CuAl2-type dimolybdenum boride by r2SCAN meta-GGA => volumetric mass density 9.24 g cm⁻³, energy relative to competing phases 21 meV per atom, cohesion energy 6.13 eV atom⁻¹, density of states at the Fermi level 0.66 per eV per atom [measured: density = 9.31 g/cm³ (tetragonal, theoretical density)]